Rb2NaHgF6 (space group I4/m), Cs substituting for Rb, 25% Cs
functional: DFT-LDA
remark: doubtful: the average over energy may be far from the value at the Fermi level itself, and can even change the other way
density of states within about 0.4 eV of the Fermi level: 0.501 states/eV per atom

tetragonal cobalt distannide (CoSn2) (space group I4/mcm), Ge atom occupying a Co lattice site (Ge_Co), substituted fraction x = 1/8
functional: DFT-LDA
density of states within about 0.4 eV of the Fermi level: 0.580 states/eV per atom

orthorhombic calcium silver gallium germanide Ca2AgGa3Ge4 (space group C222)
functional: BEEF-vdW
density of states within about 0.4 eV of the Fermi level: 0.313 states/eV per atom

orthorhombic iron aluminum silicide FeAl3Si2 (space group Pbcn)
functional: r2SCAN meta-GGA
density of states within about 0.4 eV of the Fermi level: 0.245 states/eV per atom

trigonal Zr3Pt2AuAl3 intermetallic (space group P31m), Pd atom occupying a Pt lattice site (Pd_Pt), substituted fraction x = 1/6
functional: DFT (PBEsol)
density of states within about 0.4 eV of the Fermi level: 0.533 states/eV per atom

orthorhombic hafnium titanium nitride HfTi2N4 (space group Cmcm), neutral N vacancy defect (v_N) (next to 4 Ti), 42 atoms/cell
functional: DFT (PBEsol)
density of states within about 0.4 eV of the Fermi level: 0.109 states/eV per atom

tetragonal RuRhPt2Al4 intermetallic (space group P4mm)
functional: r2SCAN meta-GGA
density of states within about 0.4 eV of the Fermi level: 0.264 states/eV per atom

Mg3Y4Ga (space group P4/mmm), Ag substituting for Mg (next to 6 Mg and 8 Y), 1 in 12
functional: mBEEF
density of states within about 0.4 eV of the Fermi level: 0.803 states/eV per atom

cubic iron germanide Fe13Ge3 (space group Pm-3m), Sc atom occupying a Fe lattice site (Sc_Fe) (site 1 of 4), substituted fraction x = 1/26
functional: r2SCAN meta-GGA
density of states within about 0.4 eV of the Fermi level: 0.622 states/eV per atom
spin polarisation near the Fermi level: -39.92 %
net spin moment of the cell: 63.17 μB
largest spin moment on one atom: 2.811 μB

orthorhombic tantalum tungsten sulfide TaW3S8 (space group Imm2)
functional: optB88-vdW
density of states within about 0.4 eV of the Fermi level: 0.241 states/eV per atom

tetragonal calcium aluminum oxide Ca2AlO4 (space group I4/mmm), neutral Ca self-interstitial (Ca_i), 35 atoms/cell
functional: DFT-LDA
density of states within about 0.4 eV of the Fermi level: 0.605 states/eV per atom

Mg2YPd3 (space group P4/mmm)
functional: MS0
density of states within about 0.4 eV of the Fermi level: 0.421 states/eV per atom